DFT results

Mn2O6SbY (R3) by PBE+U -> lattice constant a 5.502 Å, lattice constant c 14.67 Å
MoN3TiV (P3m1) by GGA-PBE -> lattice constant a 2.950 Å, lattice constant c 7.546 Å, density 6.911 g/cm³, mean distance to the nearest neighbour 2.093 Å, shortest distance from V to its first shell of neighbours 2.038 Å, longest distance from V to its first shell of neighbours 2.115 Å